Computed values

Al2 Mg1 Zr2 (space group P4/mbm, #127) was studied in r2SCAN meta-GGA, where its maximum ρλ over the transport axes equals 49.8 ×10⁻¹⁶ Ω m².

Within r2SCAN meta-GGA, Co2 Pt1 (space group Cm, #8) is found to have a maximum ρλ over the transport axes of 12.1 ×10⁻¹⁶ Ω m² and a current spin polarisation P of 59 %.

Within r2SCAN meta-GGA, Ag3 Au2 Zr2 (space group Cmmm, #65) is found to have a maximum ρλ over the transport axes of 27.4 ×10⁻¹⁶ Ω m².

Within r2SCAN meta-GGA, Cu1 La1 Zn2 (space group Cmcm, #63) is found to have a maximum ρλ over the transport axes of 22.3 ×10⁻¹⁶ Ω m².

Cu3 In4 N5 Sr8 (space group Immm, #71) was studied in r2SCAN meta-GGA, where its maximum ρλ over the transport axes equals 417 ×10⁻¹⁶ Ω m².

Within r2SCAN meta-GGA, Ca3 La3 Sn4 (space group Amm2, #38) is found to have a maximum ρλ over the transport axes of 96.0 ×10⁻¹⁶ Ω m² and a current spin polarisation P of 13 %.

Within r2SCAN meta-GGA, Nb1 Zn4 Zr5 (space group P4/mmm, #123) is found to have a maximum ρλ over the transport axes of 36.2 ×10⁻¹⁶ Ω m².

Ni8 Y3 Zr1 (space group R3m, #160) was studied in r2SCAN meta-GGA, where its maximum ρλ over the transport axes equals 23.9 ×10⁻¹⁶ Ω m².